Computed values

Formula & Symmetry & Functional & Result \\
\hline
Ti4AlO2S & P-6m2 & DFT (PBEsol) & frequency of the lowest Γ-point optical mode (negative values denote imaginary frequencies) 115.6 cm-1; basal-plane resistivity due to electron-phonon scattering at 300 K 110.5 uOhm cm; ρ_c (phonon-limited, 300 K) 117.6 uOhm cm; electron-phonon coupling constant λ 0.736; conduction-electron mean free path at 300 K 2.110 nm \\
monoclinic GaZn3Pd3Ba3Si2 & Cm & DFT (PBEsol) & frequency of the lowest Γ-point optical mode (negative values denote imaginary frequencies) 40.09 cm-1 \\